Computed values

β-Si3N4(0001) with 6.0 NH2 and 6.0 NH per nm², reaction Ta-N-H* + AlCl3 → Ta-N-AlCl2* + HCl (next cycle's ligand exchange; following N-H* + TaCl5 → N-TaCl4* + HCl and then N-TaCl4* + NH3 → N-TaCl3(NH2)* + HCl and then N-TaCl3(NH2)* + NH3 → N-TaCl2(NH2)2* + HCl and then N-TaCl2(NH2)2* + NH3 → N-TaCl(NH2)3* + HCl and then N-TaCl(NH2)3* + NH3 → N-Ta(NH2)4* + HCl; the grafted Ta is bonded to one NH of the surface), 1.50 nm² cell
functional: r²SCAN+rVV10
remark: this method missed its lab check on barriers; a higher saddle may lie on the way; a lower path may exist; the path ends above the lowest product, and the step's own rise may be far lower
maximum rise in energy from any state to a later one on the full reaction and desorption profile: 2.23 eV

N diffusion away from the bulk at the Si-terminated NbSi2(10-12) surface, surface coverage of 4.9 N atoms per nm², 5 per supercell, most weakly adsorbed atom going from its most favorable site no deeper than 2.15 Å to its most favorable surface site, the rest left on the surface
functional: rev-vdW-DF2
remark: not checked against measurements
effective barrier for the overall process, ZPE not included: 0.59 eV
ZPE(TS) − ZPE(IS): -0.02 eV
attempt frequency at 300 °C: 9.2e+12 s⁻¹

α-cristobalite SiO2(101) with 4.9 Q3 silanols (single Si-OH) per nm², reaction Al-O-H* + Hf(NMe2)4 → Al-O-Hf(NMe2)3* + HNMe2 (next cycle's ligand exchange; following O-H* + AlMe3 → O-AlMe2* + CH4 and then O-AlMe2* + H2O → O-AlMe(OH)* + CH4 and then O-AlMe(OH)* + H2O → O-Al(OH)2* + CH4; the grafted Al is bonded to one O and one OH of the surface), 1.63 nm² simulation cell
functional: rev-vdW-DF2//r²SCAN+rVV10
remark: r2SCAN+rVV10 missed its lab check on barriers; a barrierless path may exist; a higher saddle may lie on the way; a lower path may exist; other bonds change too; the path ends above the lowest product, and the step's own rise may be far lower; the starting surface has a lower form
maximum uphill energy along the full pathway through desorption, from any state to any later one: 1.49 eV

fluorinated alpha-Al2O3(0001), 10.2 F/nm², ligand transfer F* + Zn(C2H5)2 → C2H5* + ZnF(C2H5), which hands C2H5 to a top Al atom (originally bonded to 2 O and 2 F), in-plane supercell area: 1.37 nm2
functional: HSE06-D3(BJ)//r²SCAN+rVV10
remark: r2SCAN+rVV10 missed its lab check on barriers; a more strongly bound state lies off this path; the starting site has a lower form
effective activation energy E_a,eff (largest uphill climb from any state to a later one, desorption included): 1.13 eV

hydroxylated anatase TiO2(001), with 4.7 terminal OH per nm², reaction O-H* + Sn(NMe2)4 → O-Sn(NMe2)3* + HNMe2 (first ligand exchange), 1.28 nm² cell
functional: ωB97M-V//r²SCAN+rVV10
remark: r2SCAN+rVV10 missed its lab check on barriers; a barrierless path may exist; a higher saddle may lie on the way; other bonds change too; the saddle covers only a later part of the step
maximum uphill energy along the full pathway through desorption, from any state to any later one: 0.47 eV

bare GaP(110), etch step *Ga + *PH2 + HCl(g) → *Ga-Cl + PH3(g) (HCl turning PH2 into PH3; once the site has reacted with 2 HCl), 1.25 nm² cell
functional: HSE06-D3(BJ)//r²SCAN+rVV10
remark: not checked against measurements; a better way to the gas may need less; a lower path may exist; the saddle may be that of another motion
effective activation energy E_a,eff (largest uphill climb from any state to a later one, desorption included): 1.33 eV

fluorinated wurtzite ZnO(10-10) with 11.9 F/nm², ligand transfer F* + Al(C2H5)3 → C2H5* + AlF(C2H5)2, which hands C2H5 to a top Zn atom (originally bonded to 4 F and 1 O), in-plane supercell area: 1.34 nm2
functional: r²SCAN+rVV10
remark: this method missed its lab check on barriers; a higher saddle may lie on the way; a lower path may exist; a more strongly bound state lies off this path; its electronic state is in doubt; the surface is metastable, as it has a lower form
effective activation energy E_a,eff (largest uphill climb from any state to a later one, desorption included): 1.82 eV

F diffusion toward the bulk at the Si-terminated Mo3Si(110) surface, F_ads → F_sub for the weakest-bound of 7 adatoms per cell (10.3 atoms nm⁻²), minimum-energy sites, subsurface site taken within the first 2.15 Å, coadsorbates staying on the surface
functional: rev-vdW-DF2
remark: not checked against measurements; metastable, as a structure with another adatom moved lies lower; the saddle leads to a state with another adatom moved
effective barrier for the overall process, ZPE not included: 5.04 eV
ZPE(TS) − ZPE(IS): 0 eV
attempt frequency at 300 °C: 2.3e+12 s⁻¹